With DFT (r2SCAN), we obtain for Ga2CuZr2 (C2/m, No. 12) an occupation n_4d per Zr atom of 3.0, a band center ε_4d − E_F of occupied Zr states of -1.67 eV, an occupation n_3d per Cu atom of 9.6, a band center ε_3d − E_F of occupied Cu states of -3.45 eV, an occupation n_4s per Ga atom of 1.1 and a band center ε_4s − E_F of occupied Ga states of -6.73 eV.
Calculations on C26H26Br2O2P2 (P-1, No. 2) with r²SCAN+rVV10 shifted to the HSE06 gap yield a n(0) of 1.78, an ion-clamped dielectric constant of 3.18, a real part of the complex refractive index at 589 nm of 1.83, an optical birefringence (λ → ∞) of 0.216, a birefringence (λ = 589 nm) of 0.238 and a V_d of 25.
With DFT (r2SCAN), we obtain for IrNi2YB (P4/mmm, No. 123) an average volume of yttrium atoms by Bader partitioning of 13.2 Å^3, an average volume of nickel atoms by Bader partitioning of 13.3 Å^3, an average volume of iridium atoms by Bader partitioning of 20.5 Å^3 and an average volume of boron atoms by Bader partitioning of 7.5 Å^3.
Calculations on GaCuLa2 (P4/mmm, No. 123) with DFT (r2SCAN) yield a worst-axis resistivity scaling figure of merit ρ_0 × λ of 18.7 ×10⁻¹⁶ Ω m² and a spin polarization P of the electric current of -8 %.
Calculations on Pb2SiO4 (P-1, No. 2) with DFT (r2SCAN) yield an E(VB) − E(VB−1) of 0.35 eV.
With DFT (r2SCAN), we obtain for Ga4Mg3Ca2 (Cmce, No. 64) a Ca 3d partial density of states at the Fermi level per eV per Ca atom of 0.43, a Ga 4s partial density of states at the Fermi level per eV per Ga atom of 0.080 and a Ga 4p partial density of states at the Fermi level per eV per Ga atom of 0.38.
Calculations on CaPt2In5 (Immm) with DFT (r2SCAN) yield an interband ε_2 at 3 eV of 12 and an interband ε_2 at 5 eV of 5.0.
With DFT (r2SCAN), we obtain for BaMg4Ag2Zn (R-3m) a logarithmic derivative of the magnetic moment with respect to volume of -0.11 and a hydrostatic bulk modulus of 36.3 GPa.
With DFT (r2SCAN), we obtain for Al4PdSi (I4_1/amd, No. 141) a worst-axis resistivity scaling figure of merit ρ_0 × λ of 21.8 ×10⁻¹⁶ Ω m².
With r²SCAN+U, we obtain for Pd2Mn2Li8O11 (P1, No. 1) an E above hull of 64 meV per atom and a crystal density of 4.47 g/cm3.
With DFT (r2SCAN), we obtain for Ga2SiSe (I-42d) a nearest-neighbour bond length d(Ga–Si) of 2.38 Å and a nearest-neighbour bond length d(Ga–Se) of 2.56 Å.
With r²SCAN+rVV10, we obtain for VNb2Se2S4 (P3m1, No. 156) a nearest-neighbour bond length d(Nb–S) of 2.48 Å and a nearest-neighbour bond length d(V–Se) of 2.49 Å.
Calculations on Ag2Na3Cl6 (R-3m, No. 166) with r²SCAN+rVV10 yield a net magnetization of 0.09 μ_B/atom.
Calculations on ZnAu6Pt (I4/mmm, No. 139) with DFT (r2SCAN) yield a theoretical electronic band gap E_g with SOC included of 0.00 eV.
With r²SCAN+rVV10, we obtain for Li2SeCl6 (R-3, No. 148) an E above hull of 15 meV per atom, a cohesive energy per atom of 2.76 eV/atom and a crystal density of 2.61 g/cm3.
With r²SCAN+rVV10, we obtain for SrCuMnTe3 (P21/m) a modulus of the Mn atomic spin moment with SO coupling of 4.22 μ_B and a total spin magnetic moment with spin-orbit coupling of 4.20 μB per formula unit.